α-SnO (P4/nmm), F on O's site next to In on Sn's site, charge 0 by r2SCAN -> average Bader charge of 4 Sn atoms 3.8 Å from the defect center 1.31 e, average Bader charge of 2 Sn atoms 4.6 Å from the defect center 1.30 e, Bader effective charge of an individual Sn atom at a distance of 4.7 Å from the defect center 1.32 e, Bader effective charge of an individual O atom at a distance of 4.8 Å from the defect center -1.32 e
Sn on Cu's site in amorphous Cu50Zr50, mean over sites by r2SCAN (remark: a learned potential made the glass) -> Bader effective charge of Sn, positive for electron loss -1.05 e, Bader region volume of the Sn atom 24.1 Å3, μ(Sn) 0 μ_B, NN distance around Sn 2.57 Å